Formula  Space group  Theory  Mean distance from Co to its 13 nearest neighbours [Å]  Mean distance from Ru to its 13 nearest neighbours [Å]
CoRu<sub>3</sub>Ni<sub>4</sub>Si<sub>4</sub>  Pm  DFT (r2SCAN)  2.617  2.641